Calculated properties

compound  symmetry  system  method  N(E) within ~0.2 eV of EF [states/eV per atom]
Pd3CuGa2  P4/mmm  (101) surface, 11.7 Å film  DFT-PBEsol  0.365